amorphous In-Ga-O with In:Ga = 1:5, Ga atom (bonded to 4 O; 3.80 Å from the defect) at an O vacancy (charge 0; the missing O was bonded to 3 Ga; nearest metals Ga at 1.4 Å, Ga at 1.8 Å, Ga at 2.2 Å, Ga at 3.4 Å and Ga at 3.4 Å) by LAK on r²SCAN geometries (remark: such values missed their lab check; a learned potential made the glass) → nuclear quadrupole coupling constant C_Q of ⁷¹Ga 28.8 MHz